## ordered Sc0.375Ga0.375Al0.25N (P-4), neutral Ga on the Sc site (GaSc) (site 1 of 2), 32-atom cell, from the pure elements
HSE06 hybrid DFT results
remark: doubtful: it includes the strain energy of another functional's geometry
ΔE_f: 2.24 eV